We ran r2SCAN on crystalline WZrN2 on amorphous Al2O3 with 7 O/nm² between them (remark: a learned potential made the glass; this method failed its lab check) and found that its effective work function is 5.064 eV.
When CaSnF6(01-12) [R-3] deposited on LiC(112) [Immm] is calculated with r2SCAN+rVV10, the work of separation is 0.88 J/m², the shortest distance across is 1.79 Å and the interface dipole is 0.54 eV.
We ran r2SCAN+rVV10 on a film of V(110) on C49-structured TiSi2(111) and found that its spacing is 1.64 Å.
When Nb2O5(100) [C2/c] deposited on AlF3(0001) [R-3c] is calculated with r2SCAN+rVV10, the work of separation is 1.37 J/m², the shortest distance across is 1.76 Å and the interface dipole is -1.85 eV.
We ran HSE06 with spin–orbit coupling on the InxGa1−xP (x = 0.5625)–AlxGa1−xAs (x = 0.4375) heterointerface, coherently strained to (110)-oriented GaAs and found that its electron barrier from the first layer into the second is 0.261 eV, its hole barrier from the first layer into the second is -0.191 eV, its computed first layer's gap is 1.851 eV and its computed second layer's gap is 1.921 eV.
We ran r2SCAN+rVV10 with HSE06 band edges on La2SiO5(010) [P21/c] with a RbSmS2(10-14) [R-3m] overlayer (remark: 4f levels left out) and found that its valence offset (film less substrate) is 2.02 eV and its conduction offset (film less substrate) is -1.13 eV.
When WIr3 on top of N-terminated diamond(001) is calculated with r2SCAN, the interface energy is 4.70 J/m².
We ran r2SCAN on ZrW2 on ZnO(0001) and found that its interface energy is -4.06 J/m².
We ran r2SCAN+rVV10 with HSE06 band edges on R-3c ScBO3(10-14) on P42/mnm TiO2(100) and found that its valence offset (film less substrate) is -0.22 eV and its conduction offset (film less substrate) is 2.72 eV.
We ran r2SCAN+rVV10 with HSE06 band edges on the LaRh2(110) [Fd-3m]/Cu2GeSe3(010) [Cc] interface (remark: this method failed a lab check: a barrier's change between two metals on one substrate) and found that its electron barrier is -0.09 eV and its hole barrier is 0.57 eV.
We ran r2SCAN with HSE06 band edges on RhSn2 on top of GaSb(001) (remark: this method failed its lab check) and found that its electron barrier is 0.36 eV and its hole barrier is 0.18 eV.
When Re2P on ZnO(10-10) is calculated with r2SCAN, the interface energy is 1.55 J/m².